Computed values

tetragonal KAuBr4 (No. 140) / r²SCAN+rVV10 / net magnetic moment μ 0.00 μB/atom
orthorhombic BaYAgTe3 (No. 63) / r²SCAN+rVV10 / net magnetic moment μ 0.00 μB/atom
hexagonal MgPt2Si (No. 187) / r²SCAN / net magnetic moment μ 0.00 μB/atom
β-Al2TiO5 (No. 63) / r²SCAN / net magnetic moment μ 0.00 μB/atom
MgCu4In (F-43m) / r²SCAN / net magnetic moment μ 0.00 μB/atom
triclinic TlGaSn2Se6 (No. 1) / r²SCAN+rVV10 / net magnetic moment μ 0.00 μB/atom
ScAg3Hg2O2 (P-3m1) / r²SCAN / net magnetic moment μ 0.00 μB/atom
trigonal YBe2Si2 (No. 164) / r²SCAN / net magnetic moment μ 0.00 μB/atom
K2TiWN4 (I-4) / HSE / net magnetic moment μ 0.00 μB/atom
monoclinic Sn3F8 (No. 14) / rev-vdW-DF2 / net magnetic moment μ 0.00 μB/atom
AgHgScI6 (P312) / r²SCAN+rVV10 / net magnetic moment μ 0.00 μB/atom
rhombohedral Na2Ti(BO3)2 (No. 148) / r²SCAN / net magnetic moment μ 0.00 μB/atom